DFT results

otherwise H-covered Si(110), band of the rock of SiH3 bonded to Ge (mixed with the rock of SiH3 bonded to Si; 2 modes per cell) at the reacting site after the step Si2H6(g) → SiH3* + SiH3* (at two bonded surface atoms (bare Si and bare Ge)), 1.3 nm² cell
functional: GGA-PBEsol
remark: the product may have lower forms
intensity-weighted band center in the harmonic approximation: 476 cm⁻¹

Cl-terminated Si0.5Ge0.5(100)-(2×1) with one Cl per dimer atom, etch step (*Ge)(*Si)GeCl2 + HCl(g) → (*Ge)GeCl3 + *SiH (HCl breaking the Ge-Si back bond; once the site has reacted with 1 HCl), at the Ge that loses its 2.41 Å bond, starting from Cl at 2.17 and 2.18 Å, Si at 2.41 Å and Ge at 2.45 Å, 1.22 nm² surface cell
functional: HSE06-D3(BJ)//r²SCAN+rVV10 with a ωB97M-V cluster correction
remark: not checked against measurements; includes the strain of a crowded layer; one random arrangement of the alloy
reactant adsorption energy (negative if bound): -0.18 eV
product energy relative to the separated reactants: -0.35 eV

polar orthorhombic (Pca21) Hf0.5Zr0.5O2 with Y on 12.5% of the cation sites and W on 6.25% of the cation sites, fully relaxed, one Hf13Zr13Y4W2O64 SQS, uniform shift-across (SA) switching path through Pbcm, O passing through the cation planes
functional: LDA
remark: not checked against measurements
transition-state energy for polarization switching, relative to the initial polar state: 156.2 meV per formula unit
energy difference between the reversed and initial states at fixed dopant positions: 2.5 meV per formula unit
switched charge density along c divided by two (Ps): 69.5 μC/cm²

bare hexagonal La2O3(0001), C atom (in C4F3; bonded to 2 C, and to La of the surface) of reacted hexafluorobutadiene (split into 3 × F (on La) and C4F3 (on La and O)), coverage 0.83 per nm²
functional: r²SCAN on r²SCAN+rVV10 geometries
remark: other products may be lower; a little less sure, as it converged slowly
C Bader charge (core-hole state, incl. hole charge): -1.29 e
ΔN_Bader of the adsorbate (core-hole state minus ground state, overestimates charge transfer): 0.36

vertical stack of monolayer HfS2 (top) and polar monolayer CuInP2Se6 (bottom), √3×√3 on 1×1, 30° twist, polar layer lattice-matched by strain, its polarization P directed toward HfS2, contact at its Cu-side surface
functional: optB86b-vdW
remark: not checked against measurements; rough, as the gap is nearly or fully closed
calculated E_gap: 0.11 eV

corundum (Al2O3), Pt interstitial (Pt_i), charge -1, spin 1/2, about C1 symmetry, nucleus: Pt with 3 O at 2.15 to 2.24 Å and 4 Al at 2.29 to 2.31 Å, part of the defect and with the most spin
functional: HSE
remark: this charge is never the stable one
integrated spin magnetization in the atom's Voronoi volume: 0.222 electrons
PAW-sphere s spin population of the atom: 0.157 electrons
l = 1 component of the spin population in the atom's PAW sphere: -0.001 electrons
d contribution to the site's PAW-sphere spin magnetisation: 0.006 electrons

clean AlN(000-1)-2×2 with Al adatoms, reaction AlCl3(g) → AlCl2* + Cl* (dissociative adsorption; AlCl2 goes to the N rest atom and Cl to the Al adatom) at an adatom and the nearest rest atom (bare Al and bare N), 1.00 nm² cell
functional: rev-vdW-DF2//r²SCAN+rVV10
remark: r2SCAN+rVV10 missed its lab check on barriers
activation energy from the adsorbed state: 0.52 eV
E(TS) − E(separated reactants): -4.51 eV
reverse barrier: 1.19 eV

(01-12) FeF3 at the fivefold site, reaction Fe* + 3 F* + 2 CH4(g) → Fe vacancy + FeF(CH3)2(g) + 2 HF(g) at a top Fe atom (originally bonded to 5 F), surface area of 1.33 nm² per cell
functional: HSE06-D3(BJ)//r²SCAN+rVV10
remark: r2SCAN+rVV10 missed its lab check on which materials etch
overall reaction energy per atom removed: 6.85 eV

reaction of HF2⁻ with SiF3-CH2OH in water that breaks the Si-C bond (cluster model of an as-made or post-plasma low-k film), 3 additional explicit water molecules, 1 M etchant, associative mechanism
functional: ωB97M-V/SMD//B3LYP-D4
remark: this method missed its lab check
electronic part (gas phase) of the Gibbs activation barrier at 25 °C: 175.4 kJ mol⁻¹
continuum solvation contribution to ΔG‡ at 25 °C: -71.6 kJ mol⁻¹
ZPE part of the Gibbs barrier (25 °C): -4.6 kJ mol⁻¹
thermal enthalpy contribution to the Gibbs free energy of activation at 25 °C: -3.0 kJ mol⁻¹
entropy correction (-TΔS) to the Gibbs activation energy at 25 °C: 8.7 kJ mol⁻¹

amorphous oxide with a metal composition of In:Ga:Zn = 1:4:1, O atom (bonded to 2 In and 1 Ga; 3.67 Å from the defect) at interstitial H (charge +1; as a hydroxyl; nearest metals Zn at 2.4 Å, In at 2.7 Å, In at 2.8 Å, Zn at 2.9 Å and Ga at 3.2 Å)
functional: r²SCAN
remark: not checked against measurements; a learned potential made the glass; without the cell's charged background, about 0.2 eV higher per unit of positive charge; with the core hole its sign may differ
initial-state O 1s core-level shift (CLS) from the mean O binding energy in the defect-free film: -0.48 eV
O 1s binding energy shift in the initial-state approximation, relative to the same atom without the defect: 0.11 eV

non-crystalline Ga-Zn oxide of metal composition Ga:Zn = 1:1, Ga atom (with a share of the trapped electrons; neighbours O at 1.87, 1.88 and 2.03 Å; H at 1.99 Å; nearest metal Zn at 2.40 Å; 1.72 Å from the defect) at an O vacancy holding one H (charge -1; as H on metal; the missing O was bonded to 2 Ga and 1 Zn; nearest metals Ga at 1.7 Å, Ga at 2.0 Å, Zn at 2.2 Å, Ga at 3.6 Å and Ga at 3.6 Å)
functional: LAK ΔSCF on r²SCAN geometries
remark: not checked against measurements; a learned potential made the glass; metals trap two of the electrons; without the cell's charged background, about 0.2 eV higher per unit of positive charge
Ga 2p core-level binding energy shift relative to the Ga average in the defect-free film: -0.54 eV

Mg3CdTe4 (P-43m), interstitial Al, an ordered alloy
functional: r²SCAN+rVV10 with HSE06 band edges
remark: a lower state may be missing; spin-orbit coupling matters here, and is left out; an unsure finite-size correction; the host's gap may be too narrow
ε(+3/+1) − Ev: 1.14 eV
Ec − ε(+3/+1): 1.61 eV

CHCCHCHCHO adsorbed on the Pt(111) surface
functional: r²SCAN+rVV10//rev-vdW-DF2
remark: the same calculation in rev-vdW-DF2 missed its lab check on binding energies
ΔG_ads (harmonic approximation, 200 °C, 10 Pa): -2.41 eV
ΔG_ads (harmonic approximation, 300 °C, 10 Pa): -2.08 eV
ΔG_ads (harmonic approximation, 400 °C, 10 Pa): -1.76 eV

Al self-adatom on Al(111) with 25 at.% W in the outermost layer
functional: r²SCAN+rVV10
remark: the added element's arrangement is assumed
nearest Al neighbor distance in the transition-state geometry of the most favorable hop: 2.74 angstrom
elevation above the unadsorbed surface's outermost atom at the activated state of the easiest hop: 2.13 angstrom
magnitude of the adatom's Hirshfeld magnetic moment (spin only) at the easiest hop's transition state: 0.00 μ_B

aqueous complex formation ([Sc(H2PO4)(H2O)5]^2+ + H2PO4^- = [Sc(H2PO4)2(H2O)4]^+ + H2O), ligand, in any protonation state: phosphate
functional: r²SCAN-D4/SMD//B3LYP-D4 with 12 explicit outer waters
remark: the same calculation in ωB97M-V/SMD missed its lab check; the method's mean absolute error on like measurements is 2.9 log units
log10 K_assoc at T = 25 °C: 2.4

the reaction Al(EtCp)(CH3)* → Al(CH3)* + (EtCp)* on Al/Ru-terminated RuAl(110)
functional: harmonic transition-state theory on optB88-vdW//rev-vdW-DF2
remark: the same calculation in rev-vdW-DF2 missed its lab check on barriers; an adsorbate's ring lies on the surface, and has nearly left its metal
200 °C forward rate constant, log10(k/s⁻¹): 12.1
300 °C forward rate constant, log10(k/s⁻¹): 12.2
400 °C forward rate constant, log10(k/s⁻¹): 12.3